Calculated properties

Ca4Ir7Sb6 (Im-3m) was studied in r²SCAN, where its resistivity temperature coefficient α at 300 K equals 0.35 % per K, its 77 K resistivity equals 18 μΩ cm, its 8 nm wire resistivity at 300 K along the best of three axes equals 140 μΩ cm, its current-weighted electron mean free path at 300 K equals 4.6 nm, its transport relaxation time τ_tr (Drude model, 300 K) equals 13 fs and its electronic heat conductivity λ_e at 300 K by the Wiedemann–Franz–Lorenz law equals 7.6 W/m·K. TiTaB2 (Amm2) was studied in PBEsol+SOC, where its resistivity temperature coefficient α at 300 K equals 0.47 % per K, its 77 K resistivity equals 0.81 μΩ cm, its 8 nm wire resistivity at 300 K along the best of three axes equals 13 μΩ cm, its current-weighted electron mean free path at 300 K equals 9.9 nm, its transport relaxation time τ_tr (Drude model, 300 K) equals 18 fs and its electronic heat conductivity λ_e at 300 K by the Wiedemann–Franz–Lorenz law equals 62 W/m·K. Ru7B3 (P63mc) was studied in r²SCAN, where its resistivity temperature coefficient α at 300 K equals 0.38 % per K, its 77 K resistivity equals 19 μΩ cm, its 8 nm wire resistivity at 300 K along the best of three axes equals 120 μΩ cm, its current-weighted electron mean free path at 300 K equals 1.4 nm, its transport relaxation time τ_tr (Drude model, 300 K) equals 4.8 fs and its electronic heat conductivity λ_e at 300 K by the Wiedemann–Franz–Lorenz law equals 5.3 W/m·K. Within r²SCAN, SrPd5Ge2 (Immm) is found to have a resistivity temperature coefficient α at 300 K of 0.35 % per K, a 77 K resistivity of 4.4 μΩ cm, a 8 nm wire resistivity at 300 K along the best of three axes of 20 μΩ cm, a current-weighted electron mean free path at 300 K of 8.1 nm, a transport relaxation time τ_tr (Drude model, 300 K) of 13 fs and an electronic heat conductivity λ_e at 300 K by the Wiedemann–Franz–Lorenz law of 32 W/m·K. Within r²SCAN, PrRu2Ge2 (I4/mmm) is found to have a resistivity temperature coefficient α at 300 K of 0.36 % per K, a 77 K resistivity of 2.7 μΩ cm, a 8 nm wire resistivity at 300 K along the best of three axes of 20 μΩ cm, a current-weighted electron mean free path at 300 K of 9.5 nm, a transport relaxation time τ_tr (Drude model, 300 K) of 15 fs and an electronic heat conductivity λ_e at 300 K by the Wiedemann–Franz–Lorenz law of 44 W/m·K. Ir2GaAl (P4/mmm) was studied in PBEsol+SOC, where its resistivity temperature coefficient α at 300 K equals 0.35 % per K, its 77 K resistivity equals 2.1 μΩ cm, its 8 nm wire resistivity at 300 K along the best of three axes equals 42 μΩ cm, its current-weighted electron mean free path at 300 K equals 27 nm, its transport relaxation time τ_tr (Drude model, 300 K) equals 24 fs and its electronic heat conductivity λ_e at 300 K by the Wiedemann–Franz–Lorenz law equals 67 W/m·K. HfZrC2 (R-3m) was studied in r²SCAN, where its resistivity temperature coefficient α at 300 K equals 0.51 % per K, its 77 K resistivity equals 0.95 μΩ cm, its 8 nm wire resistivity at 300 K along the best of three axes equals 53 μΩ cm, its current-weighted electron mean free path at 300 K equals 22 nm, its transport relaxation time τ_tr (Drude model, 300 K) equals 27 fs and its electronic heat conductivity λ_e at 300 K by the Wiedemann–Franz–Lorenz law equals 47 W/m·K. Within r²SCAN, LaPtAuGa2 (P4/nmm) is found to have a resistivity temperature coefficient α at 300 K of 0.34 % per K, a 77 K resistivity of 9.1 μΩ cm, a 8 nm wire resistivity at 300 K along the best of three axes of 41 μΩ cm, a current-weighted electron mean free path at 300 K of 3.5 nm, a transport relaxation time τ_tr (Drude model, 300 K) of 5.6 fs and an electronic heat conductivity λ_e at 300 K by the Wiedemann–Franz–Lorenz law of 18 W/m·K. Within r²SCAN, LaY2Cu2Al7 (R-3m) is found to have a resistivity temperature coefficient α at 300 K of 0.38 % per K, a 77 K resistivity of 3.0 μΩ cm, a 8 nm wire resistivity at 300 K along the best of three axes of 40 μΩ cm, a current-weighted electron mean free path at 300 K of 9.0 nm, a transport relaxation time τ_tr (Drude model, 300 K) of 15 fs and an electronic heat conductivity λ_e at 300 K by the Wiedemann–Franz–Lorenz law of 31 W/m·K. Within r²SCAN, LiSmCu2P2 (P-3m1) is found to have a resistivity temperature coefficient α at 300 K of 0.37 % per K, a 77 K resistivity of 4.9 μΩ cm, a 8 nm wire resistivity at 300 K along the best of three axes of 130 μΩ cm, a current-weighted electron mean free path at 300 K of 24 nm, a transport relaxation time τ_tr (Drude model, 300 K) of 34 fs and an electronic heat conductivity λ_e at 300 K by the Wiedemann–Franz–Lorenz law of 22 W/m·K. Within r²SCAN, C14 SrMg2 (P6_3/mmc) is found to have a resistivity temperature coefficient α at 300 K of 0.36 % per K, a 77 K resistivity of 3.7 μΩ cm, a current-weighted electron mean free path at 300 K of 10 nm, a transport relaxation time τ_tr (Drude model, 300 K) of 17 fs, an electronic heat conductivity λ_e at 300 K by the Wiedemann–Franz–Lorenz law of 32 W/m·K and a plasma energy ħω_p of 3.6 eV. rock-salt tin arsenide (Fm-3m) was studied in PBEsol+SOC, where its resistivity temperature coefficient α at 300 K equals 0.35 % per K, its 77 K resistivity equals 1.4 μΩ cm, its 8 nm wire resistivity at 300 K along the best of three axes equals 14 μΩ cm, its current-weighted electron mean free path at 300 K equals 12 nm, its transport relaxation time τ_tr (Drude model, 300 K) equals 8.1 fs and its electronic heat conductivity λ_e at 300 K by the Wiedemann–Franz–Lorenz law equals 95 W/m·K. Within r²SCAN, LaSn (Cmcm) is found to have a resistivity temperature coefficient α at 300 K of 0.35 % per K, a 77 K resistivity of 12 μΩ cm, a 8 nm wire resistivity at 300 K along the best of three axes of 42 μΩ cm, a current-weighted electron mean free path at 300 K of 4.7 nm, a transport relaxation time τ_tr (Drude model, 300 K) of 9.7 fs and an electronic heat conductivity λ_e at 300 K by the Wiedemann–Franz–Lorenz law of 12 W/m·K. Ti2BN (Cmcm) was studied in r²SCAN, where its resistivity temperature coefficient α at 300 K equals 0.45 % per K, its 77 K resistivity equals 1.9 μΩ cm, its 8 nm wire resistivity at 300 K along the best of three axes equals 37 μΩ cm, its current-weighted electron mean free path at 300 K equals 6.5 nm, its transport relaxation time τ_tr (Drude model, 300 K) equals 12 fs and its electronic heat conductivity λ_e at 300 K by the Wiedemann–Franz–Lorenz law equals 26 W/m·K. Mn5Si3-type Y5Si3 was studied in r²SCAN, where its resistivity temperature coefficient α at 300 K equals 0.36 % per K, its 77 K resistivity equals 23 μΩ cm, its 8 nm wire resistivity at 300 K along the best of three axes equals 170 μΩ cm, its current-weighted electron mean free path at 300 K equals 3.6 nm, its transport relaxation time τ_tr (Drude model, 300 K) equals 13 fs and its electronic heat conductivity λ_e at 300 K by the Wiedemann–Franz–Lorenz law equals 5.5 W/m·K. Pt5AgP (P4/mmm) was studied in PBEsol+SOC, where its resistivity temperature coefficient α at 300 K equals 0.35 % per K, its 77 K resistivity equals 5.2 μΩ cm, its 8 nm wire resistivity at 300 K along the best of three axes equals 39 μΩ cm, its current-weighted electron mean free path at 300 K equals 5.0 nm, its transport relaxation time τ_tr (Drude model, 300 K) equals 9.3 fs and its electronic heat conductivity λ_e at 300 K by the Wiedemann–Franz–Lorenz law equals 27 W/m·K.